Calculated properties

With DFT-PBEsol, we obtain for rhombohedral Ni5Mg3O8 [R-3m] (remark: not the ground state; doubtful) a density of states within about 0.4 eV of the Fermi energy of 0.095 states/eV per atom, a spin polarization P close to the Fermi level of -38.52 % and a largest local magnetic moment (spin contribution) of 1.559 Bohr magnetons.

Calculations on monoclinic Cu4Ru5NiIr2 [Cm] with DFT-r2SCAN yield a density of states within about 0.4 eV of the Fermi energy of 0.939 states/eV per atom.

Calculations on monoclinic CuNi2S6 [C2/m] with HISS+SOC yield a density of states within about 0.4 eV of the Fermi energy of 0.261 states/eV per atom.

With DFT-PBEsol, we obtain for orthorhombic SnSc2MgSi [Pmc21] a density of states within about 0.4 eV of the Fermi energy of 0.464 states/eV per atom and an enthalpy of mixing ΔH_mix from the P4/mbm end members MgSc2Sn2 and MgSc2Si2 of 32.15 meV atom⁻¹.

Calculations on a neutral chromium-site vacancy (V(Cr)) in cubic Cr2W [Fd-3m] (cell size N_atoms = 24) with DFT-PBEsol yield a density of states within about 0.4 eV of the Fermi energy of 1.156 states/eV per atom.

With optB86b-vdW, we obtain for trigonal TiWSi3C5 [P3m1] (remark: doubtful: the cell's symmetry or starting geometry may have kept it from a lower structure) a density of states within about 0.4 eV of the Fermi energy of 0.312 states/eV per atom.

Calculations on palladium-site copper (Cu(Pd)) in L12 Pd3Fe (1 out of 24) with DFT-HSE06 yield a density of states within about 0.4 eV of the Fermi energy of 0.350 states/eV per atom, a spin polarization P close to the Fermi level of -21.89 %, a total spin magnetic moment of the cell of 36.19 Bohr magnetons and a largest local magnetic moment (spin contribution) of 3.833 Bohr magnetons.

Calculations on indium-site zinc (Zn(In)) in hexagonal InV4C2Sb [P-6m2] (1 out of 4) with DFT-PBEsol yield a density of states within about 0.4 eV of the Fermi energy of 0.767 states/eV per atom.

Calculations on AuAg4CuSn4 [Pm] with TPSS yield a density of states within about 0.4 eV of the Fermi energy of 0.332 states/eV per atom.

With DFT-r2SCAN, we obtain for a neutral scandium-site vacancy (V(Sc)) in rhombohedral Sc2CS [R-3m] (cell size N_atoms = 28) a density of states within about 0.4 eV of the Fermi energy of 0.379 states/eV per atom.

With GFN1-xTB (tight binding), we obtain for Ca substituting for Ti in NiAs-type TiSe [P63/mmc] (1 in 18) a density of states within about 0.4 eV of the Fermi energy of 3.676 states/eV per atom.

Calculations on nitrogen-site oxygen (O(N)) (site 3 of 8) in trigonal NbTaN2 [P3m1] (12.5% O doping) with DFT (LDA) yield a density of states within about 0.4 eV of the Fermi energy of 0.286 states/eV per atom.